Simulation summary

rev-vdW-DF2 predicts that an adlayer of cod on Al/Cu-terminated η2-CuAl(001) (axes b < c < a) (1.48 nm² cell, cod: 1,5-cyclooctadiene) (remark: not checked against measurements; a forced packing, past saturation) has a mean energy of adsorption per adsorbed species at 3.4 nm⁻² (more negative = stronger binding, zero = unbound) of -0.86 eV and a mean energy of adsorption per adsorbed species at 4.1 nm⁻² (more negative = stronger binding, zero = unbound) of -0.15 eV.
rev-vdW-DF2 gives surface-bound NO on the (100) facet of rhodium (surface cell area 1.16 nm²) a mean energy of adsorption per adsorbed species at 12.0 nm⁻² (more negative = stronger binding, zero = unbound) of -2.50 eV and a mean energy of adsorption per adsorbed species at 13.8 nm⁻² (more negative = stronger binding, zero = unbound) of -2.38 eV.
rev-vdW-DF2 predicts that a layer of adsorbed AlCl on the Al/Cu-terminated (101) facet of θ-CuAl2 (surface cell area 1.41 nm²) (remark: not checked against measurements; lies above a mixture of thinner and denser layers in rev-vdW-DF2) has a mean energy of adsorption per adsorbed species at 2.8 nm⁻² (more negative = stronger binding, zero = unbound) of -1.95 eV.
optB88-vdW//rev-vdW-DF2 predicts that an adlayer of NH3 on Al-terminated NiAl(100) (1.0 nm² cell) (remark: not checked against measurements) has a mean energy of adsorption per adsorbed species at 1.0 nm⁻² (more negative = stronger binding, zero = unbound) of -1.30 eV, a mean energy of adsorption per adsorbed species at 2.0 nm⁻² (more negative = stronger binding, zero = unbound) of -1.27 eV, a mean energy of adsorption per adsorbed species at 3.0 nm⁻² (more negative = stronger binding, zero = unbound) of -1.23 eV, a mean energy of adsorption per adsorbed species at 4.0 nm⁻² (more negative = stronger binding, zero = unbound) of -1.18 eV, a mean energy of adsorption per adsorbed species at 5.0 nm⁻² (more negative = stronger binding, zero = unbound) of -1.06 eV and a mean energy of adsorption per adsorbed species at 6.0 nm⁻² (more negative = stronger binding, zero = unbound) of -0.99 eV.
optB88-vdW//rev-vdW-DF2 predicts that adsorbed CO on the Si/Ti-terminated (0001) surface of Ti5Si3 (surface cell area 1.44 nm²) (remark: not checked against measurements; the surface itself rearranges; at best metastable in rev-vdW-DF2) has a mean energy of adsorption per adsorbed species at 15.3 nm⁻² (more negative = stronger binding, zero = unbound) of -0.87 eV.